Computed values

r²SCAN run on IrRuLaGe2 (I-4m2) finished: distance between the nearest iridium and germanium atoms = 2.45 Å, distance between the nearest ruthenium and germanium atoms = 2.45 Å, distance between the nearest lanthanum and germanium atoms = 3.30 Å
r²SCAN run on CoNi2Rh (Ama2) finished: worst-axis ρ_0λ = 9.00 ×10⁻¹⁶ Ω m², spin polarization of the current = 44 %